Simulation summary

Within r²SCAN, Ir3CoLu4 in Im-3m is found to have a density of 15.07 g/cm³, an energy above competing phases of 0 meV/atom, a cohesive energy of 6.27 eV/atom and a states at Fermi level of 0.22 per eV per atom. ZnLi2GeSe2S2 in Pmn2_1 was studied in r²SCAN+rVV10, where its density equals 3.64 g/cm³, its energy above competing phases equals 2 meV/atom and its cohesive energy equals 3.53 eV/atom. Within r²SCAN+U, FeMn5Ag6F36 in P-1 is found to have a density of 4.50 g/cm³, an energy above competing phases of 10 meV/atom and a states at Fermi level of 0.34 per eV per atom. MnNd3Si5 in P-62m was studied in r²SCAN, where its density equals 5.60 g/cm³, its energy above competing phases equals 23 meV/atom and its states at Fermi level equals 0.35 per eV per atom. GaSi2As in Pmn21 was studied in r²SCAN, where its density equals 3.89 g/cm³, its energy above competing phases equals 44 meV/atom and its cohesive energy equals 3.94 eV/atom. Y15Zr22N40 in R-3m was studied in r²SCAN, where its density equals 6.21 g/cm³, its cohesive energy equals 6.81 eV/atom and its states at Fermi level equals 0.137 per eV per atom. Within r²SCAN+rVV10, Sc3Sb2Se in Immm is found to have a density of 5.39 g/cm³, an energy above competing phases of 17 meV/atom, a cohesive energy of 4.86 eV/atom and a states at Fermi level of 0.36 per eV per atom. TaTi3SiB7 in Cmcm was studied in r²SCAN, where its density equals 6.39 g/cm³, its energy above competing phases equals 26 meV/atom, its cohesive energy equals 6.80 eV/atom and its states at Fermi level equals 0.13 per eV per atom. Within r²SCAN, Co4YSi in P-6m2 is found to have a density of 7.08 g/cm³, a cohesive energy of 4.90 eV/atom and a states at Fermi level of 0.581 per eV per atom. Within r²SCAN, SnGa3Ag4Sc8 in Pm-3m is found to have a density of 5.85 g/cm³, an energy above competing phases of 36 meV/atom, a cohesive energy of 3.96 eV/atom and a states at Fermi level of 0.68 per eV per atom. Within r²SCAN, YPt4B in P6/mmm is found to have a density of 15.11 g/cm³, an energy above competing phases of 59 meV/atom, a cohesive energy of 6.33 eV/atom and a states at Fermi level of 0.31 per eV per atom. K2Zn2Ga7P9 in Imm2 was studied in r²SCAN+rVV10, where its density equals 3.79 g/cm³, its energy above competing phases equals 48 meV/atom and its cohesive energy equals 3.41 eV/atom.